## cubic trimanganese silicide in No. 225
PBE results
calculated density: 7.13 g/cm³
energy relative to competing phases: -48 meV atom⁻¹
cohesive energy (E_coh): 4.37 eV/atom
electronic density of states at the Fermi level N(E_F): 0.68 per eV per atom
lab value: density = 6.6 g/cm³ (cubic)

## orthorhombic Li₂MgBr₄ in No. 65
r2SCAN+rVV10 results
calculated density: 3.69 g/cm³
energy relative to competing phases: -2 meV atom⁻¹
cohesive energy (E_coh): 3.30 eV/atom

## orthorhombic Cs₄CoO₂I₂ in No. 71
r2SCAN+rVV10 results
calculated density: 4.07 g/cm³
energy relative to competing phases: 104 meV atom⁻¹
cohesive energy (E_coh): 3.32 eV/atom

## orthorhombic BaAg₂SiO₄ in No. 23
r2SCAN results
calculated density: 6.28 g/cm³
energy relative to competing phases: 65 meV atom⁻¹
cohesive energy (E_coh): 4.99 eV/atom

## Rb2AgPtBr6 in I4/mmm
HSEsol results
calculated density: 5.35 g/cm³

## triclinic MnCr₂O₅ in No. 2
PBE+U results
calculated density: 4.75 g/cm³
electronic density of states at the Fermi level N(E_F): 0.29 per eV per atom

## orthorhombic RbCr₂H₆F in No. 36
r2SCAN results
calculated density: 2.52 g/cm³
cohesive energy (E_coh): 2.76 eV/atom

## Gd2MoO4N in P-1
PBE results
calculated density: 7.15 g/cm³
energy relative to competing phases: 55 meV atom⁻¹
cohesive energy (E_coh): 6.49 eV/atom

## monoclinic lithium indium sulfide in No. 8
r2SCAN results
calculated density: 3.39 g/cm³
energy relative to competing phases: 14 meV atom⁻¹
cohesive energy (E_coh): 3.59 eV/atom
lab value: LiInS2 (orthorhombic, Pna21): density = 3.54 g/cm³

## tetragonal iron monoaluminide in No. 123
r2SCAN results
calculated density: 5.45 g/cm³
energy relative to competing phases: 41 meV atom⁻¹
cohesive energy (E_coh): 4.33 eV/atom
electronic density of states at the Fermi level N(E_F): 0.50 per eV per atom
lab value: FeAl (Pm-3m): density = 5.6 g/cm³

## Cs2NiO2 in Immm, no spin
r2SCAN+rVV10 results
calculated density: 6.37 g/cm³
cohesive energy (E_coh): 3.55 eV/atom

## BaFe(SO4)2 in C2/m
r2SCAN+U results
calculated density: 3.74 g/cm³
energy relative to competing phases: 21 meV atom⁻¹